First-principles data

With optB88-vdW, we obtain for the (101) surface of zirconium molybdenum nitride (ZrMoN) (P4/nmm, #129) (11.8 Å thin film) a density of states N(E) averaged over approximately E$_{F}$ ± 0.2 eV of 0.616 states/eV per atom.

Calculations on the (010) surface of Pd-In compound PdIn$_{2}$ (Fddd, #70) (9.8 Å thin film) with r2SCAN yield a work function φ of 4.13 eV.